Calculated properties

compound, space group, functional, remark, result
Ti4GaAlN2, P-6m2, r2SCAN meta-GGA, -, formation enthalpy -1.32 eV atom⁻¹
Ti5Pb, P2/m, DFT (PBEsol), doubtful: it relaxed to a cell whose proportions differ from the given one's by over 8%, N(E) within ~0.4 eV of EF 1.265 states/eV per atom; max. Γ phonon freq. (computed cell) 275.5 cm-1